DFT results

MACE-MPA-0 (machine-learned potential) gives cubic LiWRu2 (Fm-3m, no. 225) a V/N of 13.8 Å^3/atom.
PET-OMat-S (machine-learned potential) gives hexagonal bismuth antimonide (P63mc, no. 186) a total energy with respect to the P2/m structure of 130.3 meV per atom.
vdW-DF-cx predicts that orthorhombic CsGeBrI2 (Pmm2, no. 25) has a me* of 0.18 mₑ.
DFT (PBE) gives an isolated sheet of Ta2Se3S an average nearest-neighbor distance ⟨dNN⟩ of 2.538 Å, a thickness d from the bottommost to the topmost atom of 3.414 Å, a length of lattice vector a of 3.438 Å, a lattice parameter b of 5.968 Å and a mean bond length between the Ta site and its 6 nearest neighbours of 2.582 Å.
PBE+D3(BJ) gives MgCdZn2O4 (Cm) a theoretical smallest valence-to-conduction band gap at the same k-point of 0.720 eV.
DFT-LDA predicts that monoclinic Pd4GeSi3 (Pm, no. 6) has a V/N of 14.6 Å^3/atom.
PBE0@PBE predicts that Hf3ZrO8 (P1) (+0.5% biaxial strain in the (001) plane) has a theoretical band-gap energy of 6.80 eV.
DFT (PBEsol) predicts that cubic SrCaHfPbO6 (F-43m, no. 216) has a ΔEf of -2.52 eV atom⁻¹.